Calculated properties

Task: estimate the DFT-PBE result for neutral Sb on the Ga site in GaAl$_{2}$Sb$_{3}$ (P3m1) (24-atom cell, from the pure elements) (remark: doubtful).
Answer: E$_{f}$ 1.58 eV

Q: What does DFT-PBE give for the neutral S vacancy in CaS (R$\bar{3}$m) (under +1.2% of biaxial strain in the (111) plane, 32-atom cell, Ca-rich)?
A: The E$_{f}$ is 0.45 eV.

Task: estimate the DFT-PBE result for a neutral Si vacancy (site 2 of 4) in Si (C2/m) (48-atom cell, from the pure elements) (remark: doubtful).
Answer: E$_{f}$ 3.63 eV

Q: What does DFT (LDA) give for the neutral Te vacancy (site 1 of 9) in Bi$_{2}$Sb$_{4}$Te$_{9}$ (P1) (30-atom cell, from the pure elements) (remark: doubtful: it includes the strain energy of another functional's geometry)?
A: The E$_{f}$ is 1.51 eV.

Task: estimate the SevenNet-0 (machine-learned potential) result for the neutral C vacancy (site 1 of 2) in Nb$_{4}$C$_{3}$N (Fmm2) (24-atom cell, from the pure elements).
Answer: E$_{f}$ 0.63 eV

Q: What does SevenNet-l3i5 (machine-learned potential) give for neutral interstitial O in CdZnS$_{2}$ (P3m1) (36-atom cell, from the pure elements)?
A: The E$_{f}$ is -0.13 eV.

Task: estimate the DFT-PBE result for a neutral Co vacancy in IrCo2 (Immm) (under +4.5% of biaxial strain in the (010) plane, 24-atom cell, Co-rich).
Answer: E$_{f}$ 1.60 eV

Task: estimate the PET-OMat-S (machine-learned potential) result for the neutral C vacancy in Y$_{3}$C$_{2}$I (P$\bar{3}$m1) (24-atom cell, from the pure elements).
Answer: E$_{f}$ 1.33 eV

Task: estimate the DFT-PBEsol result for the neutral Si vacancy in α-ZrSi (32-atom cell, Si-rich).
Answer: E$_{f}$ 3.16 eV

Q: What does DFT-PBEsol give for neutral interstitial H in WC-type NbN (P$\bar{6}$m2) (36-atom cell, N-rich)?
A: The E$_{f}$ is 0.68 eV.

Q: What does DFT-PBE give for neutral interstitial O in B2 CoAl (Pm$\bar{3}$m) (32-atom cell, Al-rich) (remark: doubtful: it includes the strain energy of another functional's geometry)?
A: The E$_{f}$ is 0.61 eV.

Q: What does DFT-r2SCAN give for neutral interstitial H in GaAl$_{2}$N$_{3}$ (P2) (24-atom cell, from the pure elements)?
A: The E$_{f}$ is 3.68 eV.

Q: What does DFT-PBE give for a neutral Sb vacancy in AuSb2 (Pa-3) (24-atom cell, Au-rich)?
A: The E$_{f}$ is 1.03 eV.

Task: estimate the PW91 result for the neutral Pt vacancy in HfPtSi (Pnma) (24-atom cell, from the pure elements) (remark: doubtful: it includes the strain energy of another functional's geometry).
Answer: E$_{f}$ 2.72 eV

Q: What does revTPSS give for a neutral H interstitial in rock-salt CsF (Fm-3m) (32-atom cell, F-rich) (remark: doubtful: it includes the strain energy of another functional's geometry)?
A: The E$_{f}$ is 3.97 eV.

Q: What does PET-OMat-S (machine-learned potential) give for the neutral Si vacancy in Ge$_{2}$SiN$_{4}$ (I$\bar{4}$2d) (28-atom cell, from the pure elements)?
A: The E$_{f}$ is 10.09 eV.

Task: estimate the DFT-PBE result for the neutral Cd vacancy (site 6 of 6) in Cd$_{6}$S$_{5}$Se (P3m1) (36-atom cell, from the pure elements) (remark: doubtful: it includes the strain energy of another functional's geometry).
Answer: E$_{f}$ 2.82 eV

Task: estimate the SevenNet-l3i5 (machine-learned potential) result for neutral Ge on the Sn site (site 2 of 2) in SnSiGe$_{2}$ (R3m) (32-atom cell, from the pure elements).
Answer: E$_{f}$ -0.13 eV

Q: What does DFT (LDA) give for a neutral Sn vacancy (site 1 of 2) in Ag3Cu3Sn2 (Pmm2) (under -0.75% of biaxial strain in the (100) plane (on the ordered crystal's own axes), 32-atom cell, from the pure elements)?
A: The E$_{f}$ is 1.38 eV.

Task: estimate the PET-OMAD-S (machine-learned potential) result for neutral interstitial C in HfZrN$_{2}$ (R$\bar{3}$m) (28-atom cell, from the pure elements).
Answer: E$_{f}$ 4.43 eV

Task: estimate the PET-OMat-S (machine-learned potential) result for a neutral N interstitial in WMo2C3 (P-6m2) (24-atom cell, from the pure elements).
Answer: E$_{f}$ 3.67 eV

Task: estimate the PET-OMAD-S+D3(BJ) (machine-learned potential) result for a neutral S-on-Te antisite (site 2 of 3) in Ga4Te3S (P3m1) (32-atom cell, from the pure elements).
Answer: E$_{f}$ -0.84 eV

Task: estimate the LDA+SOC result for the neutral W vacancy in WS$_{2}$ (P6$_{3}$/mmc) (24-atom cell, S-rich) (remark: doubtful: it includes the strain energy of another functional's geometry).
Answer: E$_{f}$ 3.56 eV

Task: estimate the DFT (LDA) result for neutral As on the Ga site (site 5 of 5) in Ga$_{5}$AlAs$_{6}$ (P3m1) (36-atom cell, from the pure elements) (remark: doubtful: it includes the strain energy of another functional's geometry).
Answer: E$_{f}$ 1.83 eV